Computed values

WSi$_2$ (I4/mmm), Si–vacancy pair on the W sublattice; r2SCAN + transition-state theory with r2SCAN vibrations (remark: this method missed its lab check on diffusion in compounds; a lower path may exist); log10 of the defect's own diffusion coefficient in cm²/s at 300 °C (in the basal plane) -43.1
S in place of Si at the coincident-lattice interface between the Si-terminated (111) face of NiSi$_2$ and the N-terminated (111) face of TiN, solute substitution for Si at a distance of 3.1 Å from the interface plane, one solute per 0.88 nm², 7:12 surface-cell coincidence, 10.9° rotation, strain on TiN -2.8% and -2.8%; r²SCAN (remark: not checked against measurements; an idealized interface, with no sites tried inside the TiN); segregation energy from a substitutional site in bulk NiSi2 (negative if bound) -1.04 eV
Zn2SnO4 (P4122), Li on Zn's site, on the 4a site with 6 O neighbours at a mean 2.12 Å; r2SCAN with HSE06 band edges (remark: this method missed its lab check); highest stable charge 1 e; lowest stable charge -1 e
a-In–Ga–Zn–O with cation ratio In:Ga:Zn = 1:2:1, O atom (of a hydroxyl; neighbours Ga at 1.90 Å (which has 4 O), Ga at 1.95 Å (5 O); H at 0.967 Å; 0.97 Å from the defect) at interstitial H (charge +1; as a hydroxyl; nearest metals Ga at 2.4 Å, Ga at 2.5 Å, Zn at 2.9 Å, In at 3.1 Å and Ga at 3.2 Å), 1 eV line broadening, absolute energy scale set by the measured peak of ZnO; LAK with a full core hole on r2SCAN geometries (remark: such values missed their lab check; a learned potential made the glass); onset of the O K-edge absorption (where the cross-section reaches 0.25 Mb) 533.71 eV; centroid of the O K-edge absorption (over 528 to 548 eV) 539.48 eV; peak energy of the O K-edge absorption (1st of 2 peaks) 537.1 eV; peak energy of the O K-edge absorption (2nd of 2 peaks) 542.4 eV
hydroxylated wurtzite ZnO(0001), with 5.6 bridging OH per nm², ordered monolayer of the aminosilane C16H37NSi (O-H* + R-SiMe2(NMe2) → O-SiMe2R* + HNMe2, R = dodecyl), coverage 2.22 molecules nm⁻², 2 per surface cell; rev-vdW-DF2 (remark: this kind of calculation missed its lab check; the polar slab has an unscreened field); monolayer thickness (from the uncoated surface's top atom to the molecules', not counting H) 9.3 Å
an O vacancy with added 2 H near the interface of HfO2 on GaN(0001), 0.8 Å into the amorphous HfO2 from interface 1, the Ga face, (0001), of GaN against HfO2; HSE (remark: one site in one model; the passivant doesn't stay bonded at the defect); net spin moment (charge state +3) 1 μB; largest Hirshfeld spin of one atom, on Ga (charge state +3) 0.35 μB
amorphous gallium zinc oxide with an atomic Ga:Zn ratio of 2:1, Zn atom (neighbours O at 2.01, 2.07 and 2.21 Å; H at 1.63 and 1.79 Å; nearest metal Ga at 2.95 Å; 1.63 Å from the defect) at an O vacancy holding two H (charge 0; as two H on metals; the missing O was bonded to 2 Ga and 2 Zn; nearest metals Zn at 1.7 Å, Ga at 2.0 Å, Ga at 2.2 Å, Zn at 2.4 Å and Zn at 3.5 Å); r2SCAN ΔSCF (remark: not checked against measurements; a learned potential made the glass); core-level Zn 2p binding-energy shift (relative to its element's mean in the defect-free film) 0.18 eV
VSi$_2$ (P6$_2$22), B at an interstitial site, lowest-energy site, B coordinated by 4 Si and 4 V, B from B$_2$H$_6$ with H$_2$ as by-product; r2SCAN+rVV10 on rescaled r2SCAN geometries (remark: not checked against measurements); solution energy (without zero-point energy) 1.36 eV; solution energy (with zero-point energy from r2SCAN) 1.05 eV